First-principles data

compound & symmetry & method & result \\
\hline
C$_{16}$H$_{16}$N$_{6}$O$_{8}$ & C2 & r2SCAN+rVV10 & m*$_{h}$,a 1.7 m0; hole effective mass along b 2.4 m0 \\
Pr$_{4}$O$_{3}$I$_{4}$ & Pmm2 & r2SCAN+rVV10 & m*$_{h}$,a 3.9 m0; hole effective mass along b 12 m0; hole effective mass along the c axis 30 m0 \\
YbMgCdP$_{2}$ & P3m1 & r2SCAN & hole eff. mass (ab plane) 3.2 m0; hole effective mass along the c axis 5.9 m0 \\
Hg$_{2}$SICl & C2/m & r2SCAN+rVV10 & hole effective mass along b 0.53 m0; m*$_{h}$,a 15 m0 \\
SbP$_{2}$O$_{7}$ & Pna2$_{1}$ & r2SCAN & hole effective mass along the c axis 7.4 m0; m*$_{h}$,a 13 m0; hole effective mass along b 19 m0 \\
Ra2SrV2O8 & R3m & r2SCAN & hole eff. mass (ab plane) 6.2 m0; hole effective mass along the c axis 6.8 m0 \\
BaSr$_{2}$CrF$_{8}$ & P-1 & r2SCAN+U & m$_{h}$* (2° from a) 9.0 m0 \\
Cu$_{2}$PuO$_{2}$(PO$_{4}$)$_{2}$ & C2/m & r2SCAN & hole effective mass along the c axis 2.6 m0; hole effective mass along b 3.2 m0 \\
Cu$_{2}$Pd$_{3}$O$_{8}$ & C2/m & r2SCAN & effective mass of holes at 3° to the ab-plane normal 1.9 m0; hole effective mass along b 6.0 m0; m$_{h}$* (3° from a) 6.3 m0 \\
PuHCl$_{6}$ & C2/c & r2SCAN+rVV10 & effective hole mass 6° away from the [10−1] direction 4.4 m0; hole effective mass along b 22 m0; effective hole mass 6° away from the [101] direction 42 m0 \\
SrPb$_{2}$S$_{3}$ & Immm & r2SCAN+rVV10 & hole effective mass along b 0.19 m0; m*$_{h}$,a 0.40 m0; hole effective mass along the c axis 0.52 m0 \\
AlAsS4 & I-4 & r2SCAN+rVV10 & hole eff. mass (ab plane) 1.6 m0; hole effective mass along the c axis 1.8 m0 \\
ZnTaNbO$_{6}$ & P-31c & r2SCAN & hole eff. mass (ab plane) 3.6 m0; hole effective mass along the c axis 1.1 m0 \\
Rb$_{4}$K$_{2}$BiSb & P-6m2 & r2SCAN+rVV10 & hole eff. mass (ab plane) 2.6 m0; hole effective mass along the c axis 6.0 m0 \\
C$_{18}$H$_{20}$N$_{8}$O$_{2}$Pd & P-1 & r2SCAN+rVV10 & m*$_{h}$,a 2.1 m0 \\
CuMoO$_{4}$ & Cmcm & r2SCAN & hole effective mass along b 47 m0; hole effective mass along the c axis 48 m0 \\